DFT results

PBE run on N₄Nb₃Ta [P6̄m2, #187], +1.6% strain along [112̄0], no Poisson relaxation finished: mean NN distance = 2.214 angstrom, shortest bond length from Nb to its first coordination sphere = 2.213 angstrom, maximum distance from Nb to its first-shell neighbors = 2.239 angstrom